First-principles data

Ca₃GeO(001)/sodium sulfide (110) junction by r2SCAN+rVV10 with HSE06 band edges → valence offset (film less substrate) 3.77 eV, conduction offset (film less substrate) 0.797 eV
zinc selenide (110) on top of copper aluminum disulfide (101) by r2SCAN+rVV10 → work of separation 0.665 J/m², shortest distance across 2.37 Å, interface dipole -0.601 eV